{"compound": "AlCo₆Ni", "space_group": "P4/mmm", "method": "DFT (LDA)", "magnetization M [μ_B/atom]": 1.1}
{"compound": "Bi₂MgO₆", "space_group": "P4₂/mnm", "method": "DFT-PBEsol", "average volume per atom [A^3/atom]": 13}
{"compound": "Ge₂NiPd", "space_group": "P2₁/m", "system": "P = 6 GPa", "method": "DFT-HSE06", "density of states within about 0.2 eV of the Fermi energy [states/eV per atom]": 0.256}
{"compound": "BiGaO", "space_group": "R3̄m", "method": "DFT-r2SCAN", "average volume per atom [A^3/atom]": 18}
{"compound": "MoNiAg2Al6", "space_group": "Amm2", "system": "-3% uniaxial strain along [100], other dimensions held", "method": "DFT-HSE06", "computed energy gap [eV]": 0.0}
{"compound": "Co₂NiTi", "space_group": "P4/mmm", "system": "constrained to the TiRhCo₂ lattice", "method": "DFT-PBEsol", "bulk modulus K [GPa]": 159}
{"compound": "AgBaO₄P", "space_group": "P4̄2₁m", "method": "DFT-HSE06", "average volume per atom [A^3/atom]": 19}
{"compound": "scheelite-type KO₄Tc", "system": "-0.8% isotropic strain within the (001) plane", "method": "DFT-PBEsol", "remark": "doubtful", "reciprocal of the direction-averaged inverse hole effective mass [m₀]": 4.764}
{"compound": "graphite (C)", "space_group": "P6₃/mmc", "system": "+3% shear deformation between [112̄0] and [0001]", "method": "r2SCAN+rVV10", "ΔE vs. the undeformed cell [meV per atom]": 0.127, "shearing stress [GPa]": 0.156}
{"compound": "AsPS₄Y₈", "space_group": "Amm2", "method": "DFT-r2SCAN", "formation energy from the elements [eV atom⁻¹]": -1.8}
{"compound": "InPt₂", "space_group": "Fm3̄m", "system": "P = 15 GPa", "method": "SCAN+rVV10", "density of states within about 0.2 eV of the Fermi energy [states/eV per atom]": 0.327, "mean Fermi velocity ⟨v_F⟩ [10⁵ m/s]": 9.446, "enthalpy difference with respect to the P63/mmc structure [meV per atom]": 438.8}
{"compound": "F₆INa", "space_group": "R3̄m", "method": "HSE06+BSE", "lowest direct exciton binding energy [eV]": 2.329, "photon energy of the first optically allowed exciton resonance [eV]": 2.692, "E_onset (α = 10 μm⁻¹) [eV]": 2.575, "reflectivity at 589 nm [%]": 7.847, "optical constant n at 589 nm": 1.778}
{"compound": "Ga₂Mg₃O₆", "space_group": "R3m", "method": "HSEsol", "remark": "doubtful", "reciprocal of the direction-averaged inverse hole effective mass [m₀]": 2.239}
{"compound": "C₁₀H₈BrNO₂S", "space_group": "P1̄", "method": "HSE06+D3", "average electron effective mass [m₀]": 1.76}
{"compound": "Sr2CoWO6", "space_group": "Fm-3m", "system": "+0.8% biaxial strain in the (001) plane", "method": "DFT-PBEsol", "density [g/cc]": 6.965, "average nearest-neighbor distance ⟨d_NN⟩ [Å]": 2.102, "shortest Sr–neighbor distance in the first coordination shell [Å]": 2.781, "distance from strontium to the furthest atom in its first coordination sphere [Å]": 2.802, "strain perpendicular to the (001) plane [%]": -0.725}
{"compound": "Au₂CuSn₄", "space_group": "R3̄m", "method": "r2SCAN+SOC", "average volume per atom [A^3/atom]": 23}